Within transition-state theory on optB88-vdW//r2SCAN+rVV10 (no better than guessing on published processes), the initial uptake of MoCl5 after the inhibitor 1,3-dimethylimidazol-2-ylidene (100 Pa; a layer with a one-molecule gap in each cell wherever it stays) on bare Mo(110) versus amorphous Si3N4 with 4.3 NH2 and 4.3 NH per nm² (precursor at 10 Pa) (remark: r2SCAN+rVV10 missed its lab check on sticking probabilities; first steps on ideal surfaces, not a film's selectivity; one patch of a glass that a learned potential made; the slab has a lower form; this approach missed its lab check on selectivity; uptake on Mo(110) may be too high; uptake on Si3N4 may be too high) is found to have a log10 of the uptake rate on Mo(110) over that on Si3N4 (250 °C) of 0.0, a log10 of the uptake rate on Mo(110) over that on Si3N4 (400 °C) of 0.0 and a log10 of the uptake rate on Mo(110) over that on Si3N4 (550 °C) of 0.4.